Simulation summary

Q: What does r2SCAN+rVV10 give for an I4/mmm MoSi₂(001)/Fm3̄m BaS(100) junction (remark: this method failed a lab check: work of separation)?
A: The work per unit area to separate the interface into two free surfaces is 0.660 J m-2.

Task: estimate the r2SCAN+rVV10 result for a F4̄3m SiC(111)B/Fm3̄m ZrO₂(111) junction.
Answer: work per unit area to separate the interface into two free surfaces 2.63 J m-2, smallest cross-interface atomic separation 1.95 angstrom and potential step due to the interface dipole 1.83 eV

Q: What does DFT-r2SCAN give for Ta₂Ni₂RuSi (Cmcm, orthorhombic)?
A: The modulus of rigidity (G) is 120 GPa and the tensile modulus is 311 GPa.

Q: What does r2SCAN+rVV10 give for a Fm3̄m BaF₂(110)/Pm3̄m Sr₃BiN(110) junction?
A: The work per unit area to separate the interface into two free surfaces is 0.688 J m-2, the smallest cross-interface atomic separation is 2.37 angstrom and the potential step due to the interface dipole is -0.769 eV.

Q: What does DFT-r2SCAN give for CaHfO3 (R-3) (partner: Ru(0001))?
A: The work of adhesion at the interface with Ru(0001) calculated with the r2SCAN functional is 0.36 J m-2, the W_ad/W_coh with Ru(0001) (r2SCAN) is 0.06 and the interfacial energy with Ru(0001) (r2SCAN) is 3.43 J m-2.

Q: What does r2SCAN+rVV10 with HSE06 band edges give for Pnma CsPbBr₃(010) covered by P4/nmm LaOCl(001)?
A: The VBO (LaOCl − CsPbBr₃) is -2.03 eV and the CBO (LaOCl − CsPbBr₃) is 1.90 eV.

Task: estimate the DD-r2SCANH with spin-orbit coupling result for Ruddlesden-Popper Ba2SnO4 (I4/mmm).
Answer: calculated band gap E_g 5.5 eV

Task: estimate the r2SCAN+rVV10 result for an I4̄2d CuInS₂(101)/I4̄2d CuAlSe₂(101) junction.
Answer: work per unit area to separate the interface into two free surfaces 1.37 J m-2, smallest cross-interface atomic separation 2.25 angstrom and potential step due to the interface dipole 0.176 eV